First-principles data

r2SCAN+rVV10 run on Fe₂B(101)/ZnGeN₂(100) junction finished: shortest interatomic distance across the interface = 1.94 Å, interface dipole potential = -0.529 eV
r2SCAN+rVV10 run on Nb(110)/La₂Pd₂O₅(100) junction finished: shortest interatomic distance across the interface = 2.00 Å, interface dipole potential = 1.37 eV
r2SCAN+rVV10 run on FeCo(110)/MgMoN₂(101̄2) junction finished: shortest interatomic distance across the interface = 1.98 Å, interface dipole potential = 0.536 eV
r2SCAN+rVV10 run on Pd₃Sn(110)/Cu₃NbS₄(110) junction, coincidence cell 2 finished: shortest interatomic distance across the interface = 2.32 Å, interface dipole potential = -1.04 eV